* MoO2Cl2 adsorbed on silicon (100)-(2×1) terminated with one Cl per dimer atom, coverage 0.85 per nm², intact: RPA@PBEsol//r2SCAN+rVV10 (remark: not checked against measurements; at best metastable, as a reacted form is lower in r2SCAN+rVV10) adsorption energy, negative when adsorption is favourable -0.27 eV
* homogeneous gas reaction AlCl3 + SiH3 → AlCl2 + SiH3Cl (abstraction route): transition-state theory with Eckart tunneling on PBE0-D3(BJ)//ωB97X-D3(BJ) log10 k at 100 °C (high-pressure limit, k in cm³ molecule⁻¹ s⁻¹) -14.7, log10 k at 200 °C (high-pressure limit, k in cm³ molecule⁻¹ s⁻¹) -14.4, log10 k at 300 °C (high-pressure limit, k in cm³ molecule⁻¹ s⁻¹) -14.2, log10 k at 400 °C (high-pressure limit, k in cm³ molecule⁻¹ s⁻¹) -14.1
* N(CH3)3 adsorbed on Al/Co-terminated CoAl(110): rev-vdW-DF2 minimum bond length from adsorbed-species nitrogen to surface aluminum 2.24 Å, intramolecular C–N bond length of the adsorbed species 1.48 Å
* dissociation of adsorbed CCN to adsorbed CN and C on the Al termination of γ-TiAl(110): r2SCAN+rVV10//rev-vdW-DF2 (remark: not checked against measurements; the slab's lower magnetic state isn't used) ΔE_r (each adsorbed species calculated separately) 0.16 eV
* SiO2 on strained Si0.75Ge0.25(001), lattice-matched in-plane to Si, Si dangling bond (backed by two Si and one Ge, a model of the Pb1 centre) near the interface, 1.0 Å into the Si0.75Ge0.25 from interface 1, total charge 0, reaction: Si• + H2 → Si-H + H: RPBE + transition-state theory with a kT/h prefactor (remark: one path at one site in one model; the same calculation in HSE06 missed its lab check) log10 of the ZPE-corrected forward rate constant in s⁻¹ at 125 °C -2.2, log10 of the ZPE-corrected forward rate constant in s⁻¹ at 400 °C 4.2, common logarithm of the zero-point-corrected back-reaction rate in s⁻¹ at 125 °C 10.4, common logarithm of the zero-point-corrected back-reaction rate in s⁻¹ at 400 °C 11.7
* N in place of one Si atom in the top plane of the Si-terminated tetragonal MoSi2(112) surface, N relaxes off the site: BEEF-vdW on rescaled rev-vdW-DF2 geometries (remark: the same calculation in rev-vdW-DF2 missed its lab check on pure metals) ΔE_sub (N from NH3(g) − 3/2 H2(g), Si to Si(s)) 1.85 eV, E_segr from a like site at 4.4 Å depth to this site (negative if exothermic) -2.26 eV
* h-BN (space group P63/mmc), H_i–H_i pair, at the measured lattice, charge +1, spin 1/2, about Cs symmetry, nucleus: H with 1 N at 1.03 Å, part of the defect, 3.1 Å from the atom with the most spin: PBEsol on HSE06 geometries (remark: this charge is never the stable one) ¹H isotropic hyperfine coupling constant 21.4 MHz, ¹H dipolar hyperfine coupling T (A∥ = a_iso + 2T) 1.82 MHz, local spin population from Voronoi analysis 0.013 electrons
* RuAl (space group Pm-3m), step along [011] on the Al-ended (100) surface, unreconstructed, one layer high: LDA on rescaled PBEsol geometries (remark: the same calculation in r2SCAN+rVV10 missed its lab check) step formation energy β per unit length extrapolated to infinite terrace width from 4.2–12.6 Å wide terraces 310.1 meV/Å
* a rearranged form of hydroxylated hexagonal La2O3(0001), with OH, after adsorbing 6.7 HF per nm², 1.20 nm² cell: rev-vdW-DF2//r2SCAN+rVV10 (remark: a rebuilt layer, which a real surface needn't reach) vacuum level offset between the modified and unmodified surfaces (modified minus unmodified), referenced to the bulk-like region of the slab 1.00 eV
* (101)-oriented α-cristobalite SiO2 with a single-silanol surface concentration of 4.9 × 10¹⁴ cm⁻², Ru atom (in H3N2Ru; bonded to 2 N, and to 2 O of the surface) of the adsorbed product of the step O-Ru(C5H5)* + N2H4 → O-Ru(NHNH2)* + CpH (earlier: RuCp2 binds at O-H and loses Cp as CpH), coverage 0.61 per nm²: PBEsol ΔSCF on r2SCAN+rVV10 geometries (remark: its lab check passed, but had no case like this; its calibration, in a metal, may not carry over; the product may have lower forms; about the mean of a spin-split line; less sure for a transition metal in a compound) E_B(Ru 3d5/2) (adsorbate-free surface E_vac = 0, calibrated to one experimental line) 286.56 eV
* w-Al0.67Sc0.33N(0001) capacitor (Al(111) electrodes, shorted, V = 0), 8 cation planes thick, ordered alloy with zigzag chains of the rarer cation, fcc Al strained to fit the film, abrupt single-domain model, with 1/3 N removed for each outermost cation at its top interface, polarized away from the top interface: RPBE on r2SCAN+rVV10 geometries (remark: not checked against measurements) out-of-plane electric field E_z inside the film (negative if antiparallel to P) 1.8 MV/cm
* reaction Mo((CH3)3CN)2(N(CH3)2)2* + O* → Mo((CH3)3CN)2(CH3NCH2)(N(CH3)2)* + OH* on Mo(110) precovered with 9.1 O per nm², 1.75 nm² cell: r2SCAN+rVV10//rev-vdW-DF2 (remark: the same calculation in rev-vdW-DF2 missed its lab check on clean surfaces' barriers; the layer rearranges into a higher form than its reference, and a lower one may exist) activation barrier from reactants adsorbed at infinite separation 1.42 eV
* gas-phase ion-pair formation e⁻ + HfCl2(OiPr) → HfCl(OiPr)⁺ + Cl⁻ + e⁻: ωB97M-V//ωB97X-D3(BJ) (remark: not checked against measurements) E_th (thermochemical, 0 K) 8.27 eV
* In-Zn-O in the amorphous phase (In:Zn at. ratio 5:1), O atom (neighbours In at 2.08 Å (which has 5 O), In at 2.11 Å (5 O), In at 2.27 Å (6 O), In at 2.27 Å (5 O)), defect-free, quenched sample 2: r2SCAN ΔSCF (remark: not checked against measurements; a learned potential made the glass) O 1s BE shift vs. mean O BE of the defect-free film 0.47 eV
* gas-phase reaction Al(CH3)3 + SiH(NH2)3 → AlH(CH3)2 + Si(CH3)(NH2)3, second reactant: a molecular model of a hydride on nitride; surface modeled: silicon nitride: ωB97X-D3(BJ) Al–C bond distance (reacting bond, first reactant) 1.96 Å, Mayer bond order of the reacting Al-C bond in the first reactant 1.05, q_Hirshfeld(Al) in the first reactant 0.59 e, R_Si–H (reacting bond in reactant 2) 1.49 Å, Si–H Mayer bond order in the second reactant (reacting bond) 0.95, Hirshfeld charge on Si in the second reactant 0.42 e
* P substituting for one Ru atom 2.3 Å beneath the stepped Ru(10-15) surface: RPBE on rescaled rev-vdW-DF2 geometries (remark: the same calculation in rev-vdW-DF2 missed its lab check on pure metals) ΔE_sub (P from PH3(g) − 3/2 H2(g), Ru to Ru(s)) 0.07 eV, E_segr from a like site at 3.9 Å depth to this site (negative if exothermic) -0.59 eV
* LaPd2Ga2 (space group P4/nmm), r2SCAN structure: r2SCAN with spin–orbit coupling (remark: a lower, magnetic state may exist) average Fermi velocity 5.00 ×10⁵ m/s
* the gas-phase reaction PbMe2 → PbMe + Me: a collision-limit estimate on r2SCAN-D4//PBE0-D3(BJ) (remark: not checked against measurements; spin-orbit coupling is treated only roughly) log₁₀ of the upper-bound high-pressure-limit rate coefficient in s⁻¹ at 200 °C -0.8, log₁₀ of the upper-bound high-pressure-limit rate coefficient in s⁻¹ at 300 °C 2.3, log₁₀ of the upper-bound high-pressure-limit rate coefficient in s⁻¹ at 400 °C 4.5
* O-site Cl in amorphous In-Ga mixed oxide ([In]:[Ga] = 1:2), at an O site originally bonded to Ga at 1.87 Å, Ga at 1.88 Å, Ga at 2.04 Å: HSE (remark: a learned potential made the glass; not checked against measurements; one site in one model) transition level ε(-1/+1) measured down from the CBM -0.75 eV
* β-Si3N4(0001) with 6.0 NH2 and 6.0 NH per nm², after adsorbing 5.3 HCl per nm², 1.50 nm² cell: r2SCAN+rVV10 (remark: from a provisional projection) average Si-N back-bond ICOHP before surface modification (bonds that stay intact, surface Si that receives 1 added Cl) -8.21 eV, ⟨ICOHP⟩ of intact Si–N backbonds, after modification, surface Si with 1 added Cl -8.28 eV
* gas-phase ligand exchange Pt(CH3)3Cp + BH3 → PtH(CH3)2Cp + BH2CH3: ωB97X-D3(BJ) reaction entropy change ΔS at 298 K and a pressure of 1 bar 17.9 J/(mol K), zero-point energy difference (products minus reactants) 3.4 kJ mol⁻¹
* electron-induced dipolar dissociation of gaseous SbH2 into H⁻ and SbH⁺: r2SCAN-D4//ωB97X-D3(BJ) (remark: not checked against measurements) E_th (thermochemical, 0 K) 10.76 eV
* gaseous NbI5, name: niobium pentaiodide: ωB97X-D3(BJ) Nb partial atomic charge (Hirshfeld) 0.46 e, lowest Hirshfeld (stockholder) charge at any one iodine centre -0.12 e, maximum Hirshfeld partial charge among the I atoms -0.07 e
* Al3Ti(211) slab (space group I4/mmm), outer planes as cut: Ti/Al/Al/Al at depths of 0.0/0.4/0.8/1.3 Å, axes: 3.8 × 3.8 × 8.6 Å: rev-vdW-DF2 (remark: not checked against measurements) surface energy per unit area (at mid-range chemical potentials) 2.32 J m-2, surface energy per unit area (Al-poor limit) 2.22 J m-2, surface energy per unit area (Al-rich limit) 2.41 J m-2